DFT results

A freestanding 1.12 nm thick membrane with (111) surface orientation, made of RuAl (Pm-3m, No. 221) (13 atomic layers, Al-terminated on both sides, ordered H adlayer of 6.5 atoms/nm² on the top surface, T = 300 K, transport along [10-1]) was studied in PBEsol on rescaled r2SCAN geometries (remark: not checked against measurements), where its ballistic conductance per width (Fermi level shifted by -0.2 eV) equals 12.7 G₀/nm, its ballistic conductance per width (Fermi level shifted by -0.1 eV) equals 12.3 G₀/nm, its ballistic conductance per width (Fermi level shifted by +0.1 eV) equals 10.3 G₀/nm and its ballistic conductance per width (Fermi level shifted by +0.2 eV) equals 9.37 G₀/nm. A freestanding 0.69 nm thick membrane with (111) surface orientation, made of Al (Fm-3m, No. 225) (conduction along [10-1] at 300 K, 3 atomic planes thick) was studied in RPBE on rescaled r2SCAN geometries (remark: not checked against measurements), where its ballistic conductance per width (Fermi level shifted by -0.2 eV) equals 10.3 G₀/nm, its ballistic conductance per width (Fermi level shifted by -0.1 eV) equals 10.0 G₀/nm, its ballistic conductance per width (Fermi level shifted by +0.1 eV) equals 11.1 G₀/nm and its ballistic conductance per width (Fermi level shifted by +0.2 eV) equals 10.9 G₀/nm. A free-standing 1.43 nm thick (0001) film of MoP (P-6m2) (9 atomic layers, both faces Mo-terminated, 300 K, current along [1-100]) was studied in PBEsol on rescaled r2SCAN geometries (remark: not checked against measurements), where its ballistic conductance per width equals 11.4 G₀/nm, its ballistic conductance per cross-sectional area equals 0.623 ×10¹⁵ S/m², its ratio to the bulk's ballistic conductance per area equals 1.00 and its ratio to the bulk's conductivity (at the same constant relaxation time) equals 0.596. A freestanding 2.9 nm thick membrane with (110) surface orientation, made of Mo (Im-3m, No. 229) (conduction along [001] at 300 K, 13 atomic planes thick) was studied in r2SCAN meta-GGA (remark: not checked against measurements), where its ballistic conductance per width equals 47.7 G₀/nm, its ballistic conductance per cross-sectional area equals 1.27 ×10¹⁵ S/m², its ratio to the bulk's ballistic conductance per area equals 1.03 and its ratio to the bulk's conductivity (at the same constant relaxation time) equals 0.933. A freestanding 1.82 nm thick membrane with (110) surface orientation, made of NiAl (Pm-3m, No. 221) (9 atomic layers thick, top surface covered by an ordered nitrogen overlayer at 8.6 atoms nm⁻², T = 300 K, current ∥ [001]) was studied in PBEsol on rescaled r2SCAN geometries (remark: not checked against measurements), where its ballistic conductance per width equals 18.0 G₀/nm, its ballistic conductance per cross-sectional area equals 0.764 ×10¹⁵ S/m², its ratio to the bulk's ballistic conductance per area equals 0.768, its ratio to the bulk's conductivity (at the same constant relaxation time) equals 0.560 and its ratio to the clean film's ballistic conductance (along the same crystal direction) equals 0.762. Within RPBE on rescaled r2SCAN geometries, a freestanding 4.98 nm thick membrane with (111) surface orientation, made of Ag (Fm-3m, No. 225) (conduction along [10-1] at 300 K, 21 atomic planes thick) (remark: not checked against measurements) is found to have a ballistic conductance per width of 56.0 G₀/nm, a ballistic conductance per cross-sectional area of 0.850 ×10¹⁵ S/m², a ratio to the bulk's ballistic conductance per area of 0.981 and a ratio to the bulk's conductivity (at the same constant relaxation time) of 0.953. Within RPBE on rescaled PBEsol geometries, a freestanding 0.8 nm thick membrane with (110) surface orientation, made of CoAl (Pm-3m, No. 221) (4 atomic layers thick, top surface covered by an ordered nitrogen overlayer at 8.9 atoms nm⁻², T = 300 K, current ∥ [1-10]) (remark: not checked against measurements) is found to have a ballistic conductance per width of 4.47 G₀/nm, a ballistic conductance per cross-sectional area of 0.427 ×10¹⁵ S/m², a ratio to the bulk's ballistic conductance per area of 1.02, a ratio to the bulk's conductivity (at the same constant relaxation time) of 0.562 and a ratio to the clean film's ballistic conductance (along the same crystal direction) of 0.777. A freestanding 0.5 nm thick membrane with (100) surface orientation, made of Nb (Im-3m, No. 229) (conduction along [001] at 300 K, 3 atomic planes thick) was studied in RPBE on rescaled r2SCAN geometries (remark: not checked against measurements), where its ballistic conductance per width equals 7.09 G₀/nm, its ballistic conductance per cross-sectional area equals 1.10 ×10¹⁵ S/m², its ratio to the bulk's ballistic conductance per area equals 0.579 and its ratio to the bulk's conductivity (at the same constant relaxation time) equals 0.566.